Si: the Si(001) surface with 1 Al and 3 N added, structure e69de1 by PBEsol → energy relative to the initial configuration -3.97 eV